First-principles data

Task: estimate the r2SCAN on r2SCAN+rVV10 geometries result for an F atom (bonded to S, and to Hf of the surface) of intact adsorbed SF6 on HfO2(-111) (monoclinic, clean surface) (coverage 0.76 per nm²).
Answer: atoms-in-molecules (AIM) charge on F in the ground state -0.69 e